DFT results

Na4LiInO4 (space group Pmmn) by G0W0 with spin-orbit coupling -> computed bandgap energy 4.34 eV
BiVWO7 (space group P-1) by HSE -> computed bandgap energy 0.07 eV
Cu2Bi3I2 (space group R-3m) by vdW-DF-cx -> computed bandgap energy 0.00 eV
YIrZn (space group Cmcm) by r²SCAN -> computed bandgap energy 0.00 eV
Fe3CoGa (space group Cm) by r²SCAN -> computed bandgap energy 0.00 eV
KCu3WS4 (space group P21) by r²SCAN -> computed bandgap energy 0.15 eV
TlYMgS3 (space group Cmcm) by HSE -> computed bandgap energy 3.14 eV
Ta2Fe3GaAs (space group R3m) by HSE -> computed bandgap energy 1.67 eV
Rb3La2AuS4 (space group R-3m) by r²SCAN -> computed bandgap energy 2.58 eV
Li6Nb5WOF35 (space group P1) by G0W0 with spin-orbit coupling -> computed bandgap energy 4.99 eV
NaPrBiScO6 (space group Pc) by HSE (remark: 4f levels left out) -> computed bandgap energy 3.61 eV
TlGeCl3 (space group P21/m) by HSE -> computed bandgap energy 3.98 eV
Lu15MgTi7SbO40 (space group P1) by r2SCANh -> computed bandgap energy 4.48 eV
LiAlGe (space group F-43m) by HSE -> computed bandgap energy 0.42 eV
Mg2ZnBeTe4 (space group Pm) by HSE -> computed bandgap energy 1.67 eV
ScCrO4Cl (space group P-1) by r²SCAN -> computed bandgap energy 1.75 eV